At the HSE06 level, an O vacancy with added NH near the interface of SiO2 on relaxed Si0.25Ge0.75(001) (0.0 Å from interface 1 on the amorphous SiO2 side) (remark: one site in one model; a metastable level; the passivant doesn't stay bonded at the defect; its rebonding leaves an atom further out short of a bond; this method missed its lab check) shows a transition level above valence band of Si0.25Ge0.75 (-1/-2) of 0.43 eV.